DFT results

crystal; space group; system; experimental value; functional; remark; result
WC-type MoN (11-20) surface; P-6m2, no. 187; film 5.7 angstroms in thickness; -; GGA-PBE; -; surface energy 1.82 J/m²
Li2TaNbO6; R3, no. 146; -; -; SCAN; doubtful: it includes the strain energy of another functional's geometry; energy of mixing from LiTaO3 and LiNbO3 in the R3c structure 1.508 meV/atom
YInSc4Ga2N8; C222, no. 21; -; -; GGA-PBE; -; mean distance from In to its 6 nearest neighbours 2.294 Å
wurtzite GaAs (11-20) surface; -; film 4.1 angstroms in thickness; GaAs (F-43m): ionisation energy 5.5 eV (photoemission threshold); GGA-PBE; -; ionization potential 5.50 eV
rhombohedral Bi; R-3m; (0001) surface, 7.7 Å film; -; DFT-LDA; -; density of states within about 0.2 eV of the Fermi level 0.134 states/eV per atom
YNbO4; P2/c; (001) surface, 5.3 Å film; -; GGA-PBE; -; "mean distance to the nearest neighbour 1.933 Å; distance between the film's outermost nuclei 4.598 Å; shortest distance between two atoms 1.840 Å"
MoTe2; P21/m, no. 11; Sb atom occupying a Te lattice site (site 2 of 4), 12.5% Sb doping; -; GGA-PBE; -; density of states within about 0.4 eV of the Fermi level 0.375 states/eV per atom
Sn2GeSi9; P31m; neutral Si vacancy (next to 1 Ge, 1 Si and 2 Sn), 36-atom cell, from the pure elements; -; r2SCAN meta-GGA; doubtful; defect formation energy 1.79 eV
Cd2ZnS3; Cmc21, no. 36; neutral Cd monovacancy (site 2 of 2), 24 atoms/cell; -; GGA-PBE; doubtful: the moment doesn't fit the electron count, so bands are partly filled on this k-mesh; "net spin moment of the cell 1.444 μB; largest spin moment on one atom 0.194 μB"
Al3As2Sb; P3m1, no. 156; P atom occupying a Sb lattice site, 1 in every 4 substituted; -; r2SCAN meta-GGA; -; "calculated widest gap near the Fermi level 1.188 eV; calculated gap between filled and empty levels 1.188 eV"
Cd2MgZnCl8; -; isolated sheet; -; HSE06 hybrid DFT; -; ionization potential 8.90 eV
hexagonal ReB2; P63/mmc, no. 194; S atom occupying a B lattice site, 1 in every 16 substituted; -; GGA-PBEsol; -; density of states within about 0.4 eV of the Fermi level 0.164 states/eV per atom